PBEsol gives BaPtSO6 (P312) an incompressibility of 121 GPa.
r²SCAN predicts that CdHg6S7 (R3m) has a density ρ of 7.042 g/cm3, an average nearest-neighbor distance of 2.562 Å, a unit cell dimension a of 4.188 Å, a length of lattice vector c of 71.73 Å and a S-site bond length averaged over the 4 nearest neighbours of 2.564 Å.
r²SCAN gives strontium hafnate (R-3) a unit cell dimension a of 5.648 Å, a length of lattice vector c of 16.07 Å, a density ρ of 7.051 g/cm3, an average nearest-neighbor distance of 2.131 Å, a smallest first-neighbour distance of oxygen of 2.051 Å and a longest O–X distance (X = first-shell neighbor) of 2.156 Å. As measured, SrHfO3 (orthorhombic perovskite, Pnma) has a density of 7.6 g/cm³.
PBEsol gives BaSrZrPdO6 (F-43m) a G_VRH of 94.61 GPa, a modulus of elasticity (Hill average) of 239.3 GPa, a frequency of the highest optical mode at Γ in the computed cell of 784.7 cm⁻¹, a Poisson's ratio νH in the Hill approximation of 0.265, a vL (polycrystal) of 6.719 km s⁻¹ and a speed of sound (shear waves, polycrystal) of 3.800 km s⁻¹.